Computed values

formula  symmetry  method  result
K2HgI3Br  Ama2  r²SCAN+rVV10  electric field gradient (EFG) V_zz at mercury nuclei 11.1 ×10²¹ V/m²; mercury electric field gradient (EFG) asymmetry parameter 0.09; unsigned quadrupole coupling constant (QCC) of Hg 104 MHz; highest zero-field quadrupole resonance frequency of the Hg nuclei 52.1 MHz
La2NiBeI (lanthanum nickel beryllium iodide)  P-6m2, #187  r²SCAN+rVV10  electric field gradient (EFG) V_zz at lanthanum nuclei -2.71 ×10²¹ V/m²; lanthanum electric field gradient (EFG) asymmetry parameter 0.00; unsigned quadrupole coupling constant (QCC) of La 13.5 MHz; highest zero-field quadrupole resonance frequency of the La nuclei 2.89 MHz
VMoPt4  P4/mmm  r2SCAN  electric field gradient (EFG) V_zz at vanadium nuclei -0.93 ×10²¹ V/m²; unsigned quadrupole coupling constant (QCC) of V 1.17 MHz; highest zero-field quadrupole resonance frequency of the V nuclei 0.251 MHz
Y4Ir2In5  P2/m  r2SCAN  electric field gradient (EFG) V_zz at iridium nuclei 32.3 ×10²¹ V/m²; iridium electric field gradient (EFG) asymmetry parameter 0.21; unsigned quadrupole coupling constant (QCC) of Ir 637 MHz; highest zero-field quadrupole resonance frequency of the Ir nuclei 321 MHz
Fe-Ni-Ir compound FeNi2Ir  Pmmn, #59  r2SCAN  electric field gradient (EFG) V_zz at iridium nuclei -5.16 ×10²¹ V/m²; iridium electric field gradient (EFG) asymmetry parameter 0.27; unsigned quadrupole coupling constant (QCC) of Ir 102 MHz; highest zero-field quadrupole resonance frequency of the Ir nuclei 51.6 MHz
Ba-Pd-Ag compound Ba12Pd6Ag  Im-3, #204  r2SCAN  electric field gradient (EFG) V_zz at barium nuclei 4.56 ×10²¹ V/m²; barium electric field gradient (EFG) asymmetry parameter 0.84; unsigned quadrupole coupling constant (QCC) of Ba 26.0 MHz; highest zero-field quadrupole resonance frequency of the Ba nuclei 14.4 MHz; electric field gradient (EFG) V_zz at palladium nuclei 7.55 ×10²¹ V/m²; palladium electric field gradient (EFG) asymmetry parameter 0.57
Ca-Pt-Cd compound CaPtCd2  Pnma, #62  r2SCAN  electric field gradient (EFG) V_zz at platinum nuclei 19.3 ×10²¹ V/m²; platinum electric field gradient (EFG) asymmetry parameter 0.26
Ti-Rh-Pt-Al compound TiRhPtAl  I-4m2, #119  r2SCAN  electric field gradient (EFG) V_zz at platinum nuclei -1.89 ×10²¹ V/m²; platinum electric field gradient (EFG) asymmetry parameter 0.00
Ca-Pt-In compound Ca8PtIn2  C2/m, #12  r2SCAN  electric field gradient (EFG) V_zz at platinum nuclei 11.0 ×10²¹ V/m²; platinum electric field gradient (EFG) asymmetry parameter 0.16
Sc3AuO (scandium gold oxide)  I4/mcm, #140  r2SCAN  electric field gradient (EFG) V_zz at gold nuclei -1.38 ×10²¹ V/m²; gold electric field gradient (EFG) asymmetry parameter 0.00; unsigned quadrupole coupling constant (QCC) of Au 18.3 MHz; highest zero-field quadrupole resonance frequency of the Au nuclei 9.14 MHz
La2Ni3IrSb4 (lanthanum nickel iridium antimonide)  P-4m2, #115  r2SCAN  electric field gradient (EFG) V_zz at iridium nuclei -12.2 ×10²¹ V/m²; iridium electric field gradient (EFG) asymmetry parameter 0.00
Ba4AuTe3 (barium gold telluride)  Pmmm, #47  r²SCAN+rVV10  electric field gradient (EFG) V_zz at gold nuclei 12.2 ×10²¹ V/m²; gold electric field gradient (EFG) asymmetry parameter 0.08; unsigned quadrupole coupling constant (QCC) of Au 161 MHz; highest zero-field quadrupole resonance frequency of the Au nuclei 80.8 MHz
Sc3Ir2Ga9  Immm  r2SCAN  electric field gradient (EFG) V_zz at iridium nuclei -9.10 ×10²¹ V/m²; iridium electric field gradient (EFG) asymmetry parameter 0.80; unsigned quadrupole coupling constant (QCC) of Ir 180 MHz; highest zero-field quadrupole resonance frequency of the Ir nuclei 99.0 MHz
K6HgF8 (potassium mercury fluoride)  R-3, #148  r2SCAN  electric field gradient (EFG) V_zz at mercury nuclei -1.17 ×10²¹ V/m²; mercury electric field gradient (EFG) asymmetry parameter 0.00
Ba-Sr-Pt-Ga compound BaSrPt2Ga2  P-3m1, #164  r2SCAN  electric field gradient (EFG) V_zz at platinum nuclei 23.4 ×10²¹ V/m²; platinum electric field gradient (EFG) asymmetry parameter 0.00
Zr-Au-Al compound Zr3AuAl3  Cmcm, #63  r2SCAN  electric field gradient (EFG) V_zz at gold nuclei -6.51 ×10²¹ V/m²; gold electric field gradient (EFG) asymmetry parameter 0.29; unsigned quadrupole coupling constant (QCC) of Au 86.1 MHz; highest zero-field quadrupole resonance frequency of the Au nuclei 43.7 MHz
KAuO2  Pmmm  r2SCAN  electric field gradient (EFG) V_zz at gold nuclei -11.2 ×10²¹ V/m²; gold electric field gradient (EFG) asymmetry parameter 0.06; unsigned quadrupole coupling constant (QCC) of Au 148 MHz; highest zero-field quadrupole resonance frequency of the Au nuclei 74.2 MHz
Ba2AuSnSe5  Cmc21  r²SCAN+rVV10  electric field gradient (EFG) V_zz at gold nuclei 27.7 ×10²¹ V/m²; gold electric field gradient (EFG) asymmetry parameter 0.99; unsigned quadrupole coupling constant (QCC) of Au 366 MHz; highest zero-field quadrupole resonance frequency of the Au nuclei 211 MHz
TiV2Au  P42/mmc  r2SCAN  electric field gradient (EFG) V_zz at gold nuclei -2.72 ×10²¹ V/m²; gold electric field gradient (EFG) asymmetry parameter 0.71; unsigned quadrupole coupling constant (QCC) of Au 36.0 MHz; highest zero-field quadrupole resonance frequency of the Au nuclei 19.4 MHz
Ca-Pd-Hg compound Ca2Pd2Hg  Immm, #71  r2SCAN  electric field gradient (EFG) V_zz at mercury nuclei 36.8 ×10²¹ V/m²; mercury electric field gradient (EFG) asymmetry parameter 0.56; unsigned quadrupole coupling constant (QCC) of Hg 345 MHz; highest zero-field quadrupole resonance frequency of the Hg nuclei 181 MHz
Mn-Ni-Pt compound Mn3NiPt4  I4/mmm, #139  r2SCAN  electric field gradient (EFG) V_zz at platinum nuclei 8.81 ×10²¹ V/m²; platinum electric field gradient (EFG) asymmetry parameter 0.28
Au2Bi2Sb  R-3m  r²SCAN+rVV10  electric field gradient (EFG) V_zz at gold nuclei 4.26 ×10²¹ V/m²; gold electric field gradient (EFG) asymmetry parameter 0.00; unsigned quadrupole coupling constant (QCC) of Au 56.4 MHz; highest zero-field quadrupole resonance frequency of the Au nuclei 28.2 MHz
Y8RuAu2  C2/m  r2SCAN  electric field gradient (EFG) V_zz at gold nuclei -20.5 ×10²¹ V/m²; gold electric field gradient (EFG) asymmetry parameter 0.47
Fe4CoPtSi2 (iron cobalt platinum silicide)  P-4m2, #115  r2SCAN  electric field gradient (EFG) V_zz at silicon nuclei 0.15 ×10²¹ V/m²; silicon electric field gradient (EFG) asymmetry parameter 0.35